DFT results

Q: What does LDA give for O4SiSr2 (I4/mmm)?
A: The conduction-band effective mass is 0.52 m_e.

Task: estimate the HSEsol result for the magnesium indium oxide Mg3In2O6 (R3m).
Answer: conduction-band effective mass 0.36 m_e